Formula & Space group & Functional & Bader partial charge averaged over Ti sites [e] & Bader partial charge averaged over Pd sites [e] & Bader partial charge averaged over Al sites [e] & Bader partial charge averaged over C sites [e] \\
\hline
Ti3PdAl2C & Fd-3m & r2SCAN meta-GGA & 1.37 & -3.43 & 0.75 & -2.18 \\